Computed values

[HSE06] SrMg5As4 [P-3m1, No. 164], same cell size and shape as SrMg5P4: theoretical minimum direct band gap = 2.343 eV